First-principles data

Compound & System & Functional & Remark & Result \\
\hline
substitutional Zn on the Cu site in amorphous Cu$_{50}$Zr$_{50}$ & average over sites & RPBE on r2SCAN geometries & not checked against measurements; a learned potential made the glass; only 1 site gave a value; sites were chosen for an easy hop of the host's atom & binding energy to a neighboring Cu vacancy (positive = attractive) 0.02 eV \\
Bi on Cu's site in amorphous Cu50Ta50 & mean over sites & RPBE on r2SCAN geometries & not checked against measurements; a learned potential made the glass; only 1 site gave a value; sites were chosen for an easy hop of the host's atom & binding energy to a neighboring Cu vacancy (positive = attractive) 0.12 eV; migration energy for exchange with a neighbouring Cu vacancy 0.79 eV \\